Simulation summary

A neutral Fe vacancy (site 2 of 4) in Ti3Fe8Al (R3m) (36-atom cell) was studied in PBEsol (remark: doubtful), where its average outward relaxation of the first-neighbor shell around the defect equals -0.079 angstrom and its maximum atomic displacement in the host lattice equals 0.090 angstrom.
A neutral chromium-on-titanium antisite in TiCr<sub>2</sub>O<sub>4</sub> (Fddd) (28 atoms/cell) was studied in HSE06, where its average outward relaxation of the first-neighbor shell around the defect equals -0.044 angstrom and its maximum atomic displacement in the host lattice equals 0.050 angstrom.